Computed values

Ga4P2AsSb [P3m1] by PBEsol (remark: without LO-TO splitting) => top optical phonon 354 cm-1
lithium niobate-type ZnGeO3 by WC (remark: doubtful: it includes the strain energy of another functional's geometry) => energy of formation -1.58 eV/atom
EuSi2 [P6/mmm, hexagonal] by HSE06 (remark: not the ground state; doubtful: it relaxed to a cell whose proportions differ from the given one's by over 8%; without LO-TO splitting) => top optical phonon 450 cm-1
MnCu2Sb [Fm-3m, cubic] by SevenNet-l3i5 (machine-learned potential) => lowest optical phonon at the zone centre (negative if imaginary) 78.30 cm⁻¹
ZrCu2Sn [Fm-3m, cubic] by PBEsol+SOC => elastic constant C44 44.95 GPa, Poisson's ratio (Hill average) 0.388, longitudinal speed of sound in a polycrystal 4.462 km/s, transverse speed of sound in a polycrystal 1.909 km/s, elastic Debye temperature 254.3 K
FePb [P6/mmm, hexagonal] by HISS => calculated band gap 0.00 eV
Zn3Se2Te [Imm2], -1.5% biaxial strain in the (001) plane by LC-ωPBE => calculated smallest direct gap 6.699 eV
SnSi4C [Imm2, orthorhombic], at 8 GPa by LDA => density of states within about 0.2 eV of the Fermi level 0.222 states/eV per atom